{"formula": "hafnium(IV) silicate", "sg": "#141", "case": "interstitial hydrogen diffusion, zircon-type, q=-1", "xc": "r²SCAN", "E_mig for 3D diffusion [eV]": 0.45}
{"formula": "Fe0.5Ni0.5Ta2O6", "sg": "#136", "case": "disordered solid solution", "xc": "r2SCAN+U", "mean absolute spin magnetic moment within Fe atomic spheres [μB]": 3.48, "mean absolute spin magnetic moment within Ni atomic spheres [μB]": 1.72}
{"formula": "Lu2SiO5", "sg": "P21/c", "case": "C on O's site, site 4e at 0.29 0.06 0.3, in the growth that favours it most", "xc": "r2SCAN with HSE06 band edges", "ΔE_f(q = +4) with the Fermi energy at the VBM [eV]": -4.44, "ΔE_f(q = +3) with the Fermi energy at the VBM [eV]": -3.07, "ΔE_f(q = +2) with the Fermi energy at the VBM [eV]": -0.97, "ΔE_f(q = +1) with the Fermi energy at the VBM [eV]": 2.46, "ΔE_f(q = -1) with the Fermi energy at the VBM [eV]": 8.12, "ΔE_f(q = -2) with the Fermi energy at the VBM [eV]": 12.38}
{"formula": "Aurivillius-phase strontium bismuth tantalum oxide", "sg": "#36", "case": "Ti_Ta center, in the growth regime where the defect forms most readily", "xc": "r2SCAN with HSE06 band edges", "remark": "further charges may be stable", "defect formation energy with E_F halfway between the VBM and CBM [eV]": 0.32}
{"formula": "Hf2Pd2AlSb", "sg": "#122", "case": "H_i center", "xc": "r2SCAN with HSE06 band edges", "remark": "further charges may be stable", "charge-state transition level (+/−) referenced to the VBM [eV]": 0.66, "charge-state transition level (+/−) under the CBM [eV]": 0.02}
{"formula": "Mg2HgZnSe4", "sg": "#121", "case": "Va_Mg center", "xc": "r2SCAN+rVV10 with HSE06 band edges", "charge-state transition level (2+/0) referenced to the VBM [eV]": 0.55, "charge-state transition level (2+/0) under the CBM [eV]": 1.58, "charge-state transition level (−/2−) referenced to the VBM [eV]": 1.21, "charge-state transition level (−/2−) under the CBM [eV]": 0.92}
{"formula": "lead(II) zirconate", "sg": "#148", "case": "(0001)-oriented surface, Pb termination above 3 O", "xc": "r2SCAN+rVV10", "cleavage energy [meV/Å²]": 22.0, "direction-averaged surface stress (tensile positive) [N/m]": 0.7}
{"formula": "hafnium(IV) oxide", "sg": "#29", "case": "Mg_Hf-Mg_Hf", "xc": "HSE", "remark": "the host may rearrange around Mg_Hf–Mg_Hf(0)", "charge-state transition level (0/2−) referenced to the VBM [eV]": 1.33, "charge-state transition level (0/2−) under the CBM [eV]": 4.75}